First-principles data

crystal  case  theory  remark  minimum Hf–O bond length [Å]  longest Hf-O bond distance [Å]  d(Hf–Cl_ads) [Å]
clean (001)-oriented monoclinic HfO2 surface  surface Hf atom (bonded to 6 O, and to Cl of the adsorbate; 1.1 Å below the adsorbate-free surface's top heavy atom) beside intact adsorbed TiCl4, 0.95 nm⁻² coverage  r2SCAN+rVV10  the surface is metastable, as it has a lower form; at best metastable, as a reacted form is lower  2.00  2.41  2.78